Calculated properties

MgO in the rock-salt structure with Sr occupying 8 of the 16 Mg sites in the cell, one special quasirandom structure, stress-free, space group P1 by r²SCAN+rVV10 (remark: not checked against measurements) -> mean bond length of Sr 2.493 Å, shortest bond of Sr 2.261 Å, effective coordination number of Sr 5.6, largest displacement of Sr from its ideal site 0.34 Å, mean bond length of Mg 2.061 Å, shortest bond of Mg 1.950 Å